Simulation summary

Compound & Space group & Method & Result \\
\hline
strontium stannate & C2/c & DFT (r2SCAN) & electron mass (at 3° from the normal to the ab plane) 0.36 m_e; electron mass (along b) 0.44 m_e; electron mass (at 3° from a) 0.45 m_e \\
Hf(SeO4)2 & P-3m1 & r2SCAN+rVV10 & electron mass (in the ab plane) 0.45 m_e; electron mass (along c) 1.3 m_e \\
Cl6 F1 K3 Mg2 & I4/mmm & r2SCAN+rVV10 & electron mass (in the ab plane) 0.42 m_e; electron mass (along c) 0.50 m_e \\
KUBr5 & C2/c & r2SCAN+U & electron mass (along a) 33 m_e \\